Simulation summary

## orthorhombic U4Co4GaAl (Pmmm)
r²SCAN results
relative volume change on filling with hydrogen: 4.0 %
average binding energy of interstitial H: 0.40 eV
moles of H atoms taken up per mole of host formula units: 2
energy above the convex hull of competing phases when fully loaded with hydrogen: 122 meV/atom
ΔV per inserted H atom: 3.4 Å³